r²SCAN predicts that an O atom (bonded to 2 In and 2 Zn; 2.59 Å from the defect) at interstitial H (charge +1; as a hydroxyl; nearest metals Zn at 2.3 Å, In at 2.7 Å, Zn at 2.8 Å, In at 2.9 Å and Zn at 3.0 Å) in amorphous In-Zn oxide (In:Zn = 1:2) (remark: not checked against measurements; a learned potential made the glass; includes a lasting rearrangement of the glass; without the cell's charged background, about 0.2 eV higher per unit of positive charge; with the core hole its sign may differ) has an O 1s binding energy shift in the initial-state approximation, relative to the O mean in the pristine film of -0.23 eV and an O 1s BE shift (initial state only, same atom, defective minus pristine) of -0.14 eV.
r2SCAN on HSE06 geometries predicts that a vacancy of Ga next to interstitial H in zinc-blende GaP in F-43m (charge -1, spin 1/2, about Cs symmetry, nucleus: Ga with 4 P at 2.35 to 2.38 Å, 2.35 Å from the atom with the most spin, mean of 2 alike) (remark: the isotropic part lacks core polarization; in a test radical the isotropic part was over 25% off the all-electron value) has an isotropic hyperfine parameter a(⁶⁹Ga) of -35.7 MHz and an anisotropic part (A∥ − a_iso)/2 of the ⁶⁹Ga hyperfine interaction of 2.79 MHz.
r2SCAN with HSE06 band edges predicts that interstitial Ru in rhombohedral LaAlO3 in R-3c (remark: a lower state may be missing; a further charge may be stable; a charge may not be stable; the carriers may be the host's own) has a most positive stable charge state of 6 e.
GGA-PBEsol gives the band of the bend of CH bonded to two C and Hf (mixed with the skeletal bend at CH bonded to two C and Hf; the 6th highest in wavenumber of 6 such; 4 modes per cell) at the reacting site after the step HfCp(NMe2)3 → Hf(C5H5)(NMe2)2* + NMe2* on clean (100) face of silicon with p(2×2)-ordered buckled dimers (1.2 nm² supercell) (remark: the product may have lower forms) a harmonic freq. (intensity-weighted avg.) of 806 cm⁻¹.
LAK on r2SCAN geometries predicts that an O atom (bonded to 1 In, 1 Ga and 1 Zn; 3.15 Å from the defect) at an O vacancy holding two H (charge +2; as one H on metal and a hydroxyl; the missing O was bonded to 2 In, 1 Ga and 1 Zn; nearest metals Zn at 2.0 Å, In at 2.2 Å, In at 2.3 Å, Ga at 2.5 Å and In at 3.4 Å) in amorphous In-Ga-Zn-O (In:Ga:Zn = 1:2:1) (remark: such values missed their lab check; a learned potential made the glass) has a ¹⁷O C_Q of 3.35 MHz.
HSE gives a cerium-for-beryllium substitution in wurtzite BeO in P6₃mc, hexagonal (remark: not checked against measurements) an emission FWHM at 300 K for electron capture in charge state +2 of 0.80 eV.
HSE predicts that a molybdenum-for-titanium substitution in rutile TiO₂ (charge +1, spin 1/2, about Cs symmetry, nucleus: Ti with 6 O at 1.94 to 2.01 Å, 3.6 Å from the atom with the most spin, mean of 2 alike) (remark: hardly checked against measurements for such a metal; its structure isn't quite that of the measured centre) has an isotropic hyperfine parameter a for ⁴⁷Ti of -3.68 MHz and a ⁴⁷Ti anisotropic hyperfine coupling b (A∥ = a + 2b) of -0.49 MHz.
rev-vdW-DF2 predicts that inward migration of N at the Al₃Ti(110) surface with Al termination (1.4 N nm⁻², initial state: lowest-energy site ≤ 2.15 Å deep, final state: lowest-energy site 2.15–5 Å deep) (remark: not checked against measurements) has an overall classical barrier height (ZPE excluded) of 1.57 eV, a barrier zero-point correction ΔZPE of -0.01 eV and an attempt frequency ν0 (T = 300 °C) of 5.2e+12 s⁻¹.
HSE06+D3(BJ)//r2SCAN+rVV10 predicts that a cluster of 6 Nb atoms on the bare MgO(100) surface (most stable structure located, not reacted with the substrate) (remark: the same calculation in r2SCAN+rVV10 missed its lab check) has an Eb/n relative to isolated adatoms (positive = attractive) of 2.64 eV, a mean adsorption energy per atom relative to free atoms (positive = exothermic) of 4.45 eV and a reaction energy for dissociation into adsorbed fragments of 4 and 2 atoms of 3.27 eV.
PBE0-D3(BJ)/SMD//B3LYP-D4 predicts that the Si–O bond-breaking reaction of the OH⁻ anion with the silylated oxide or low-κ film model cluster Si(C₂H₅)(CH₃)₂-OSiH₃ in water (3 extra explicit H2O, [etchant] = 1 M, associative pathway) (remark: this method missed its lab check; the change with temperature is unreliable) has a log10(k_Eyring/s⁻¹) per bond at 80 °C with 1 mol/L etchant of -0.5.
r2SCAN on HSE06 geometries predicts that a pair made of a fluorine-for-oxygen substitution and a titanium-for-hafnium substitution in m-HfO₂ (charge -1, spin 1, on the O site with 3 Hf at a mean 2.08 Å, about C1 symmetry, nucleus: O with 3 Hf at 2.09 to 2.18 Å and 1 Ti at 2.21 Å, 2.21 Å from the atom with the most spin) (remark: in a test radical the isotropic part was over 25% off the all-electron value) has an isotropic ¹⁷O HFCC of 0.32 MHz and an electron–nuclear dipolar coupling constant T for ¹⁷O (A∥ = A_iso + 2T) of 0.67 MHz.
r²SCAN gives Pᵢ migration in TiSi₂ in Cmcm, orthorhombic (P sits on an Si site and kicks that Si out at equilibrium, highest saddle for migration in the (010) plane, coordination 4 Si, 1 Ti, off-site Si host atoms) (remark: rough, from a coarse k-mesh) an Ω_rel of 26.7 Å3.
HISS + one-dimensional multiphonon theory with HSE06 coupling gives a pair made of a magnesium-for-silicon substitution and a titanium-for-silicon substitution in β-Si₃N₄ (total magnetic moment 0 μB for q = -2 and 1 μB for q = -3) (remark: the pair isn't bound at some charges; the repulsion is overstated; such values missed their lab check badly, and real capture can be far faster) a σn(T = 300 K) for direct multiphonon capture of an electron at a defect of charge -2 of 1.3e-20 cm².
r2SCAN on HSE06 geometries gives Al on Y's site next to interstitial H in cubic Y2O3 in Ia-3 (charge +2, spin 1/2, on the Y site with 6 O at a mean 2.28 Å, about C1 symmetry, nucleus: O with 4 Y at 2.23 to 2.38 Å, 2.75 Å from the atom with the most spin) (remark: the sign means little, as η is near 1) a ¹⁷O quadrupolar coupling constant CQ of -1.59 MHz.
PBEsol on rescaled r2SCAN geometries predicts that interstitial chlorine in NbN in P6̄m2, hexagonal (Cl_N plus the kicked-out N atom, p_Cl₂ = 1 bar, competing compounds not considered) (remark: not checked against measurements; the small cell strains the interstitial, raising its energy) has a log10 of the chlorine solubility (atoms per host atom) at 100 °C of -110.6, a log10 of the chlorine solubility (atoms per host atom) at 400 °C of -63.4 and a log10 of the chlorine solubility (atoms per host atom) at 800 °C of -41.4.
HSE predicts that V_Ga near the interface of SiO₂ on polar Al₀.₂₅Ga₀.₇₅N surfaces (5.8 Å into the Al0.25Ga0.75N from interface 1, the metal face, (0001), of Al0.25Ga0.75N against SiO2, at a site bonded to 4 N, Fermi level at the VBM of Al0.25Ga0.75N, against α-Ga) (remark: one site in one model; a hybrid's energy for a metal is a doubtful reference; not checked against measurements) has a formation energy for a defect charge of -1 of 8.68 eV.
RPBE on rescaled r2SCAN geometries predicts that a freestanding NW (wire axis ∥ [21̄1̄0], D = 0.59 nm) of TaSi₂ in P6₂22, hexagonal (Ta₃Si₆ per period, 9 atoms in total) (remark: partly reconstructed from the ideal cut) has a g(EF), electronic density of states per atom at the Fermi level of 0.157 states/(eV atom).
HSE06 on r2SCAN geometries predicts that an O atom (bonded to 3 In and 1 Zn; 2.93 Å from the defect) at an O vacancy holding two H (charge +2; as one H on metal and a hydroxyl; the missing O was bonded to 2 In and 1 Zn; nearest metals Zn at 1.8 Å, In at 2.2 Å, In at 2.5 Å, In at 3.4 Å and In at 3.4 Å) in amorphous oxide of In and Zn in the atomic ratio 5:1 (remark: such values missed their lab check; a learned potential made the glass) has a ¹⁷O C_Q of -1.67 MHz.
HSE06-D3(BJ) on r2SCAN+rVV10 geometries predicts that a ZrS₂-supported PtSSe layer (Se-Pt-S upward) in AbC BaC registry (stacking listed bottom to top, anions in uppercase, layers strained to a common in-plane lattice constant) (remark: not checked against measurements) has an electrostatic potential jump from the vacuum below to the vacuum above of -859.4 mV.
TASK gives interstitial O near the interface of orthorhombic Hf0.5Zr0.5O2(100) on amorphous Al2O3 (4.4 Å into the amorphous Al2O3 from interface 1, bonded to 3 Al at charge 0, bonded to 3 Al at charge -2) (remark: one site in one model; shallow levels aren't counted; the defect moves or rebonds away from this site; its depth differs with its charge) a most stable charge state for EF at the valence band maximum of orthorhombic Hf₀.₅Zr₀.₅O₂ of 0.00 e and a lowest-energy charge state with the Fermi level at the conduction-band minimum of orthorhombic Hf₀.₅Zr₀.₅O₂ of -2 e.
TASK gives N on Si's site near the interface of SiO2 on Si0.75Ge0.25(001) strained to Si (z = 3.8 Å into Si₀.₇₅Ge₀.₂₅, with z = 0 at interface 1) (remark: one site in one model; shallow levels aren't counted) a thermodynamically stable charge state for EF at the Si₀.₇₅Ge₀.₂₅ valence band maximum of 0.00 e and a thermodynamically stable charge state at EF = E_CBM in Si₀.₇₅Ge₀.₂₅ of -1 e.
RPBE//rev-vdW-DF2 predicts that the elementary step cyclo[CCCH₂CHCHCHCHCH]* → cyclo[CCCH₂CHCCHCHCH]* + H* on the Rh(100) surface has an activation energy (Ea) relative to the adsorbed reactant state of 0.61 eV.
r²SCAN predicts that Ni segregated at the Σ3 (112)[11̄0] symmetric tilt grain boundary in fcc Al (Al substitutional site, 0.5 Å off the boundary plane, 1 solute/0.78 nm²) (remark: this method missed its lab check; may depend on the cell's size) has a dopant or impurity segregation energy, bulk Al substitutional site as zero (negative if trapped) of -0.05 eV.
binary-encounter-Bethe (BEB) theory on G0W0 levels//ωB97X-D3(BJ) predicts that gaseous TaF3 (name: tantalum trifluoride) (remark: not checked against measurements) has a maximum total electron ionization cross section σ_max of 8.19 Å² and an electron energy at which the ionization cross section peaks of 95 eV.